| formula | space group | case | method | remark | result |
|---|---|---|---|---|---|
| chlorine-terminated Si0.5Ge0.5 (100) in the 2×1 reconstruction with singly capped dimer atoms | - | one impact of a neutral 15 eV Ar atom, straight down the normal, aimed 0.53 Å off the Cl atom sitting 2.0 Å above the top and 1.22 Å off the Ge atom at the top, slab at 0 K | r2SCAN molecular dynamics | one trajectory, not a mean | max. Ar depth relative to the highest host atom (positive below, negative above) -3.20 Å; distance of closest approach between the projectile and any Cl atom 1.77 Å; highest single-atom silicon recoil energy in the target 0.82 eV; highest single-atom germanium recoil energy in the target 8.91 eV; highest single-atom chlorine recoil energy in the target 4.37 eV |
| rutile germanium(IV) oxide | P42/mnm, #136 | Ge-site Zn, charge -1, spin 1/2, about D2h symmetry, nucleus: Zn with 6 O at 1.95 to 2.02 Å, part of the defect and with the most spin | r2SCAN on HSE06 geometries | the isotropic part lacks core polarization | isotropic hyperfine coupling constant of ⁶⁷Zn -47.9 MHz; axial hyperfine parameter b(⁶⁷Zn) (where A∥ = a + 2b) -23.4 MHz |
| silicon-doped Hf0.75Zr0.25O2, antipolar orthorhombic phase (Pbca), dopant concentration 6.25% of cation sites | - | stress-free, Hf23Zr7Si2O64 SQS supercell, one configuration | DFT (LDA) | not checked against measurements | energy relative to the polar orthorhombic Pca2_1 phase 7.5 meV per formula unit |
| the aqueous half-reaction [Mn(NH3)5(H2O)]³⁺ + e⁻ ⇌ [Mn(NH3)5(H2O)]²⁺ | - | - | ωB97M-V/SMD//B3LYP-D4 with 12 explicit outer waters | the method's mean absolute error on like measurements is 0.19 V | standard reduction potential E° versus the standard hydrogen electrode 0.88 V |